DFT results

- Al(acac)I adsorbed on Al/Cu-terminated θ-CuAl2(101), acac: acetylacetonate: rev-vdW-DF2 longest carbon-oxygen bond length in the adsorbate 1.48 Å, intramolecular Al–I bond length of the adsorbed species 2.51 Å
- Co(acac)2 adsorbed on Si-terminated CoSi2(111) precovered with 6.1 Co per nm², 1.49 nm² cell, acac: acetylacetonate: rev-vdW-DF2 longest carbon-oxygen bond length in the adsorbate 1.38 Å
- Sc(acac)3 adsorbed on Al/Sc-terminated Al3Sc(111) precovered with 4.9 CH3 per nm², 2.03 nm² cell, acac: acetylacetonate: rev-vdW-DF2 longest carbon-oxygen bond length in the adsorbate 1.51 Å